{"compound": "Sr2HfSnO6 (strontium hafnium tin oxide)", "space_group": "C2/m, monoclinic", "system": "ε_biax = +2% in the (001) plane, all other strains zero", "method": "MACE-MPA-0 (machine-learned potential)", "energy relative to the unstrained cell [meV/atom]": 11.36, "mean in-plane stress, positive in tension [GPa]": 6.358}
{"compound": "CuGaS2 (copper gallium disulfide)", "space_group": "P4/mmm, tetragonal", "system": "uniaxially strained by +2% along [001]", "method": "CHGNet 0.3.0 (machine-learned potential)", "energy relative to the unstrained cell [meV/atom]": 3.010, "uniaxial stress, positive in tension [GPa]": 2.581}
{"compound": "anatase-type stannic oxide", "system": "uniaxially strained by +3% along [001]", "method": "rigid-ion Morse (force field)", "energy relative to the unstrained cell [meV/atom]": 5.481, "uniaxial stress, positive in tension [GPa]": 4.350}
{"compound": "magnetite (ferrosoferric oxide)", "space_group": "Fd-3m, cubic", "system": "ε_biax = +1.6% in the (001) plane, all other strains zero", "method": "SevenNet-0 (machine-learned potential)", "energy relative to the unstrained cell [meV/atom]": 3.774, "mean in-plane stress, positive in tension [GPa]": 3.462}
{"compound": "FeCoB2 (iron cobalt boride)", "space_group": "Pmc21, orthorhombic", "system": "-2.4% isotropic strain within the (001) plane", "method": "DFT (PBEsol)", "remark": "doubtful", "energy relative to the unstrained cell [meV/atom]": 13.52}
{"compound": "Pt3PdSi4", "space_group": "Pm", "system": "+3.6% biaxial strain in the (100) plane, other dimensions held", "method": "SevenNet-l3i5 (machine-learned potential)", "energy relative to the unstrained cell [meV/atom]": 34.41, "mean in-plane stress, positive in tension [GPa]": 8.839}
{"compound": "HfS2 (hafnium disulphide)", "system": "free-standing 2D crystal, uniaxial Δa/a_0 = +4%, with a the shortest lattice vector", "method": "DFT (PBEsol)", "energy relative to the unstrained cell [meV/atom]": 13.74, "uniaxial stress, positive in tension [N/m]": 2.921}
{"compound": "TaNbMo2Co8", "space_group": "P3m1", "system": "+1% uniaxial strain along [1-100]", "method": "r2SCAN meta-GGA", "remark": "doubtful", "energy relative to the unstrained cell [meV/atom]": 0.825, "uniaxial stress, positive in tension [GPa]": 2.071}
{"compound": "Sr2CuO2I2", "space_group": "I4/mmm, tetragonal", "system": "uniaxially strained by -0.8% along [110]", "method": "DFT-LDA", "energy relative to the unstrained cell [meV/atom]": 0.536, "uniaxial stress, positive in tension [GPa]": -1.012}
{"compound": "CdZn5O6 (cadmium zinc oxide)", "space_group": "Cm, monoclinic", "system": "ε_biax = +2.4% in the (100) plane, all other strains zero", "method": "revPBE", "energy relative to the unstrained cell [meV/atom]": 12.93, "mean in-plane stress, positive in tension [GPa]": 6.319}
{"compound": "ScMo2Cr", "space_group": "P2/m", "system": "-2% biaxial strain in the (100) plane", "method": "MACE-MPA-0 (machine-learned potential)", "energy relative to the unstrained cell [meV/atom]": 9.491, "mean in-plane stress, positive in tension [GPa]": -4.886}
{"compound": "Ge", "space_group": "Ia-3", "system": "+3% biaxial strain in the (110) plane", "method": "Tersoff (force field)", "energy relative to the unstrained cell [meV/atom]": 15.01, "mean in-plane stress, positive in tension [GPa]": 3.722}